Simulation summary

PdTe2 (P-3m1), -2.25% uniaxial strain along [0001]
functional: DFT-PBEsol
lowest zone-centre optic mode frequency (negative when imaginary): 78.88 cm-1

Y2In (P63/mmc, no. 194)
functional: PET-OMat-S (machine-learned potential)
remark: without LO-TO splitting
ω_max(Γ): 159 cm-1